Simulation summary

Task: estimate the r²SCAN result for the chalcopyrite CuInS2(1 1 0) surface (space group I-42d, No. 122) (film thickness 5.8 Å).
Answer: mean nearest-neighbour (NN) spacing 2.286 Å, slab thickness between the outermost nuclei 4.253 Å and minimum atomic pair distance r_min 2.207 Å

Task: estimate the GGA-PBE result for the SrPtAs(11-20) surface (space group P63/mmc, No. 194) (film thickness 6.4 Å).
Answer: mean nearest-neighbour (NN) spacing 2.691 Å, slab thickness between the outermost nuclei 4.458 Å and minimum atomic pair distance r_min 2.403 Å

Q: What does GGA-PBE give for the (010) surface of PdTeSe (space group P21/c) (9.6 Å film)?
A: The mean nearest-neighbour (NN) spacing is 2.597 Å, the slab thickness between the outermost nuclei is 8.215 Å and the minimum atomic pair distance r_min is 2.399 Å.

Q: What does GGA-PBEsol give for the (010) surface of PdAuSn8 (space group C222) (17.3 Å film)?
A: The mean nearest-neighbour (NN) spacing is 2.777 Å, the slab thickness between the outermost nuclei is 14.27 Å and the minimum atomic pair distance r_min is 2.735 Å.

Q: What does GGA-PBE give for the (110) surface of CrAu4 (space group I4/m) (13.8 Å film)?
A: The mean nearest-neighbour (NN) spacing is 2.825 Å, the slab thickness between the outermost nuclei is 12.59 Å and the minimum atomic pair distance r_min is 2.765 Å.

Q: What does GGA-PBE give for the (100) surface of ZrNiSi2 (space group Pmn21) (5.8 Å film)?
A: The mean nearest-neighbour (NN) spacing is 2.452 Å, the slab thickness between the outermost nuclei is 4.158 Å and the minimum atomic pair distance r_min is 2.305 Å.

Q: What does GGA-PBEsol give for the CaHfIrZn(1 1 0) surface (space group F-43m, No. 216) (film thickness 4.7 Å)?
A: The mean nearest-neighbour (NN) spacing is 2.661 Å, the slab thickness between the outermost nuclei is 3.574 Å and the minimum atomic pair distance r_min is 2.563 Å.

Q: What does r²SCAN give for the (100) surface of TaW2Mo2 (space group C2/m) (19.4 Å film)?
A: The mean nearest-neighbour (NN) spacing is 2.684 Å, the slab thickness between the outermost nuclei is 17.90 Å and the minimum atomic pair distance r_min is 2.599 Å.